According to HSE06, a potassium atom occupying a cadmium lattice site (KCd) in wurtzite CdSe (P6$_{3}$mc) (remark: this charge state isn't settled) has a d$_{NN}$(K–Se) at q = +1 of 3.04 Å and a distance of the K atom from the lattice site, charge +1 of 2.07 Å.
At the DD-RSH-CAM level, a potassium atom occupying a germanium lattice site (KGe) in α-GeSe (Pnma) (remark: this charge state isn't settled) shows a d$_{NN}$(K–Se) at q = -1 of 3.07 Å and a distance of the K atom from the lattice site, charge -1 of 0.55 Å.